Calculated properties

model SiOCH: methylated a-SiO2, 2.8 Si-CH3 nm⁻², 1.4 OH nm⁻², CF3COOH adsorbed, 1.45 nm² surface unit cell; r2SCAN+rVV10 (remark: one patch of a glass that a learned potential made; the slab may have a lower form); shortest hydrogen–oxygen distance, from the molecule to the surface 1.76 angstrom; shortest oxygen–hydrogen distance, from the molecule to the surface 1.83 angstrom; Bader charge of the adsorbate -0.02 e